1. diffusion of the pair of substitutional Cl and a vacancy on Ti sites along the (011) twin boundary in C54 TiSi2, with a the shortest axis and c the longest: r2SCAN (remark: not checked against measurements; the defect's lowest form includes an antisite, and might come apart; a path might leave an antisite behind) energy barrier to migration along [100] 3.67 eV, minimum migration barrier over directions, relative to the bulk value -0.55 eV, migration barrier in the easiest direction minus the bulk's, plus the segregation energy -1.38 eV
2. zirconium (P63/mmc), vacancy-mediated migration of palladium, on Zr's site, paired with a vacancy of Zr: optB86b-vdW on r2SCAN geometries (remark: not checked against measurements) activation energy for migration within the (001) plane 0.83 eV, upper bound on the migration barrier for three-dimensional diffusion 0.83 eV, highest saddle-point energy for solute jumps, relative to the most stable solute–vacancy pair 0.83 eV, vacancy–solute binding energy, positive for attraction 0.12 eV
3. TiB2 (P6/mmm), V migration by the interstitial mechanism: optB86b-vdW on r2SCAN geometries (remark: not checked against measurements) activation energy for migration within the (001) plane 0.79 eV, activation energy for migration in three dimensions 2.53 eV
4. niobium diboride (P6/mmm), vacancy-mediated migration of gold, on Nb's site, paired with a vacancy of Nb: RPBE on r2SCAN geometries (remark: not checked against measurements; activation energies built on it missed their lab check) activation energy for migration within the (001) plane 5.51 eV, upper bound on the migration barrier for three-dimensional diffusion 7.65 eV, highest saddle-point energy for solute jumps, relative to the most stable solute–vacancy pair 5.51 eV
5. tantalum hemicarbide (P-3m1), vacancy-mediated migration of indium, on Ta's site, paired with a vacancy of Ta: optB86b-vdW on r2SCAN geometries (remark: not checked against measurements; activation energies built on it missed their lab check) activation energy for migration within the (001) plane 3.89 eV, upper bound on the migration barrier for three-dimensional diffusion 6.18 eV, highest saddle-point energy for solute jumps, relative to the most stable solute–vacancy pair 1.90 eV
6. cubic yttrium oxide (Ia-3), vacancy-mediated magnesium diffusion on the yttrium sublattice, path: the lowest for long-range travel, charge -4: PBEsol (remark: the pair may not be bound; not checked against measurements) migration barrier 2.31 eV
7. ditantalum nitride (P-31m), vacancy-mediated migration of cadmium, on Ta's site, paired with a vacancy of Ta: PBEsol on r2SCAN geometries (remark: not checked against measurements; activation energies built on it missed their lab check) activation energy for migration within the (001) plane 4.01 eV, upper bound on the migration barrier for three-dimensional diffusion 4.53 eV, highest saddle-point energy for solute jumps, relative to the most stable solute–vacancy pair 0.94 eV
8. RuTi (Pm-3m), vacancy-mediated migration of beryllium, on Ru's site, paired with a vacancy of Ru: RPBE on r2SCAN geometries (remark: not checked against measurements; a structure wasn't relaxed in its final electronic state; an upper bound; activation energies built on it missed their lab check) activation energy for migration in three dimensions 3.72 eV
9. zinc-blende aluminum arsenide (F-43m), germanium interstitial migration, path: the lowest for long-range travel, charge +2: r2SCAN (remark: not checked against measurements) migration barrier 1.60 eV, ΔVm (> 0 if the migration barrier rises under compression) 7.4 Å3, rate of change of the diffusion barrier with equibiaxial tensile strain in the (001) plane -37 meV/%, smallest signed change in migration barrier per unit tensile strain over all orientations, uniaxial stress along [110] -53 meV/%, (∂Em/∂ε)_max over orientations, uniaxial stress along [110], tension positive 17 meV/%
10. diffusion of the N self-interstitial along the Σ13 (31-40) twin boundary in WC-type TaN: r2SCAN (remark: not checked against measurements) energy barrier to migration along [0001] 1.92 eV, energy barrier to migration along [5-720] 7.16 eV, minimum migration barrier over directions, relative to the bulk value -0.78 eV, migration barrier in the easiest direction minus the bulk's, plus the segregation energy -5.97 eV
11. tungsten (Im-3m), vacancy-mediated migration of antimony, on W's site, paired with a vacancy of W: optB86b-vdW on r2SCAN geometries (remark: not checked against measurements) activation energy for migration in three dimensions 2.31 eV, highest saddle-point energy for solute jumps, relative to the most stable solute–vacancy pair 0.39 eV, vacancy–solute binding energy, positive for attraction 0.92 eV
12. tantalum disilicide (P6222), vacancy-mediated migration of hafnium, on Ta's site, paired with a vacancy of Ta: RPBE on r2SCAN geometries (remark: not checked against measurements; an upper bound; activation energies built on it missed their lab check) activation energy for migration in the [001] direction 5.41 eV, upper bound on the migration barrier for three-dimensional diffusion 5.43 eV, highest saddle-point energy for solute jumps, relative to the most stable solute–vacancy pair 4.65 eV
13. vacancy-mediated diffusion of substitutional Sn paired with a vacancy on the Al sublattice along the Σ3 (112)[1-10] symmetric tilt boundary of CsCl-type IrAl: r2SCAN (remark: not checked against measurements) energy barrier to migration along [1-10] 3.05 eV, energy barrier to migration along [11-1] 3.56 eV, minimum migration barrier over directions, relative to the bulk value 0.52 eV, migration barrier in the easiest direction minus the bulk's, plus the segregation energy -0.44 eV
14. Ru2Al3 (I4/mmm), vacancy-mediated migration of potassium, on Ru's site, paired with a vacancy of Ru: RPBE on r2SCAN geometries (remark: not checked against measurements; activation energies built on it missed their lab check) activation energy for migration within the (001) plane 3.98 eV, upper bound on the migration barrier for three-dimensional diffusion 7.80 eV, highest saddle-point energy for solute jumps, relative to the most stable solute–vacancy pair 3.98 eV
15. ScAl (Pm-3m), Ir migration by the vacancy mechanism, on Al's site, paired with a vacancy of Al: RPBE on r2SCAN geometries (remark: not checked against measurements; the whole cell distorts, so it may depend on the cell's size; an upper bound; activation energies built on it missed their lab check) activation energy for migration in three dimensions 2.53 eV, highest saddle-point energy for solute jumps, relative to the most stable solute–vacancy pair 2.34 eV
16. tungsten mononitride (Pm-3m), lanthanum interstitial migration: PBEsol on r2SCAN geometries (remark: not checked against measurements; a lower resting form isn't counted; a structure wasn't relaxed in its final electronic state; a lower path may be missing) activation energy for migration in three dimensions 5.69 eV, highest saddle-point energy along the La diffusion path relative to bulk La 8.91 eV
17. dimolybdenum carbide (Pbcn), vacancy-mediated migration of platinum, on Mo's site, paired with a vacancy of Mo, axes a < c < b: RPBE on r2SCAN geometries (remark: not checked against measurements; activation energies built on it missed their lab check) activation energy for migration in the [001] direction 2.72 eV, upper limit of the migration energy within the (010) plane 2.76 eV, upper bound on the migration barrier for three-dimensional diffusion 2.96 eV, highest saddle-point energy for solute jumps, relative to the most stable solute–vacancy pair 2.02 eV
18. diffusion of the pair of substitutional Ta and a vacancy on Si sites in bulk tetragonal MoSi2: PBEsol (remark: the same calculation in r2SCAN missed its lab check) migration energy 1.24 eV
19. Nb4N3 (I4/mmm), vacancy-mediated migration of hafnium, on Nb's site, paired with a vacancy of Nb: RPBE on r2SCAN geometries (remark: not checked against measurements; activation energies built on it missed their lab check) activation energy for migration within the (001) plane 3.76 eV, upper bound on the migration barrier for three-dimensional diffusion 4.19 eV, highest saddle-point energy for solute jumps, relative to the most stable solute–vacancy pair 3.05 eV
20. diffusion of the pair of substitutional S and a vacancy on Si sites along the Σ3 (111)[1-10] symmetric tilt grain boundary in fluorite NiSi2: PBEsol (remark: not checked against measurements) energy barrier to migration along [1-10] 1.68 eV, energy barrier to migration along [11-2] 1.68 eV, minimum migration barrier over directions, relative to the bulk value 0.28 eV, migration barrier in the easiest direction minus the bulk's, plus the segregation energy 0.16 eV
21. iridium oxide (P42/mnm), zinc interstitial migration: optB86b-vdW on r2SCAN geometries (remark: not checked against measurements; a structure wasn't relaxed in its final electronic state) activation energy for migration in the [001] direction 0.15 eV, activation energy for migration in three dimensions 2.18 eV, highest saddle-point energy along the Zn diffusion path relative to bulk Zn 2.31 eV
22. RhAl (Pm-3m), Cu migration by the vacancy mechanism, on Rh's site, paired with a vacancy of Rh: r2SCAN (remark: not checked against measurements; an upper bound; activation energies built on it missed their lab check) activation energy for migration in three dimensions 3.54 eV, highest saddle-point energy for solute jumps, relative to the most stable solute–vacancy pair 2.47 eV
23. TaB2 (P6/mmm), Cd migration by the interstitial mechanism: optB86b-vdW on r2SCAN geometries (remark: not checked against measurements) activation energy for migration within the (001) plane 2.64 eV, upper bound on the migration barrier for three-dimensional diffusion 4.61 eV, highest saddle-point energy along the Cd diffusion path relative to bulk Cd 13.71 eV, E_int − E_min, with E_int for the true interstitial and E_min for the lowest-energy form, on a host site 2.35 eV, activation energy for migration as a true interstitial, with no stop on a host atom's site 2.29 eV
24. theta-alumina, hafnium interstitial migration, path: the lowest for long-range travel along one line, charge +2: PBEsol (remark: depends on the cell's size; not checked against measurements) migration barrier 2.43 eV